Calculated properties

Compound & Space group & Method & Reflectivity at 450 nm [%] & Reflectivity at 550 nm [%] & Reflectivity at 633 nm [%] & Reflectivity at 650 nm [%] \\
\hline
Cu$_3$Ag & P4/mmm & r2SCAN & 60 & 68 & 78 & 81 \\
NiPdPtSn & P4/nmm & r2SCAN & 51 & 54 & 58 & 59 \\
Mg$_2$Ni$_3$Sn$_2$ & R3m & r2SCAN & 37 & 37 & 49 & 51 \\
Ba$_2$Mg$_3$ZnGe$_4$ & P$\bar{4}$m2 & r2SCAN & 52 & 42 & 40 & 39 \\